When a ZrSSe/SnSe2 van der Waals bilayer sliding from AbC AbC to AbC BcA stacking, upper ZrSSe layer with Se facing SnSe2, S facing vacuum and Zr in between (site order bottom to top, uppercase = anion, coherently strained layers) is calculated with LDA (remark: not checked against measurements; the LDA lacks long-range dispersion), the interlayer binding energy for AbC AbC stacking is 14.01 meV Å⁻².
We ran LDA on a bilayer of GaSe-type Ga2SSe (S-Ga-Ga-Se from the bottom) on SnS2 sliding from AbC AbbA to AbC BccB stacking (site order bottom to top, uppercase = anion, coherently strained layers) (remark: not checked against measurements; the LDA lacks long-range dispersion) and found that its interlayer binding energy (in AbC AbbA stacking) is 9.75 meV/Å².
We ran r2SCAN+rVV10 on a 6-layer stack of WS2 in AbA CaC AbA BcB CaC AbA stacking (sites lettered from the bottom, anions in capitals) (remark: not checked against measurements) and found that its Eb per interface is 22.39 meV Å⁻².
When a bilayer of SnSSe (S-Sn-Se from the bottom) sliding from AbC AbC to AbC BcA stacking (stacking sequence read from the bottom up, capital letters denote anions) is calculated with rev-vdW-DF2 (remark: not checked against measurements; sensitive to the choice of valence shells), the interlayer binding energy for AbC AbC stacking is 18.02 meV Å⁻², the interlayer slip barrier from AbC AbC stacking is 33.18 meV per unit cell, the areal energy barrier to sliding, leaving the AbC AbC stacking configuration is 2.713 meV Å⁻², the interlayer slip barrier from AbC BcA stacking is 7.24 meV per unit cell and the peak interlayer shear stress out of AbC AbC stacking is 514 MPa.
When monolayer H-WTe2 on a polar monolayer of α-In2Se3 (2×2 on √3×√3 cells, rotated by 30°, the polar layer strained to fit, the polar layer's dipole away from H-WTe2, which lies on its sixfold side) is calculated with rev-vdW-DF2 (remark: not checked against measurements; rough, as the gap is nearly or fully closed; sensitive to the choice of valence shells), the layer-layer binding energy is 17.29 meV Å⁻² and the interlayer gap Δz between the interfacial atomic planes is 3.490 Å.
When an antiparallel bilayer of MgBr2 on ZrSe2 sliding from AbC AcB to AbC BaC stacking (sites lettered from the bottom, anions in capitals, strained to a common lattice) is calculated with optB86b-vdW (remark: not checked against measurements; sensitive to the choice of valence shells), the interlayer binding energy per area in AbC AcB stacking is 18.37 meV Å⁻², the ΔE_slide out of the AbC AcB stacking configuration is 17.07 meV per unit cell, the areal sliding energy barrier out of AbC AcB stacking is 1.375 meV Å⁻², the ΔE_slide out of the AbC BaC stacking configuration is 7.75 meV per unit cell and the τ_max for interlayer sliding out of AbC AcB stacking is 288 MPa.
When a heterostructure of monolayer WS2 on polar monolayer α-In2Se3 (√7×√7 on 2×2 cells, rotated by 19°, the polar layer strained to fit, the polar layer's dipole away from WS2, which lies on its sixfold side) is calculated with rev-vdW-DF2 (remark: not checked against measurements; sensitive to the choice of valence shells), the layer-layer binding energy is 15.96 meV Å⁻² and the interlayer gap Δz between the interfacial atomic planes is 3.240 Å.
We ran rev-vdW-DF2 on the SnSe2 monolayer supported on a polar α-In2Se3-like In2S3 monolayer (commensurate 1×1/1×1 heterobilayer, strain applied to the polar layer, whose dipole points at SnSe2 on its 4-fold coordinated face) (remark: not checked against measurements; sensitive to the choice of valence shells) and found that its layer-layer binding energy is 16.67 meV Å⁻² and its interlayer gap Δz between the interfacial atomic planes is 2.980 Å.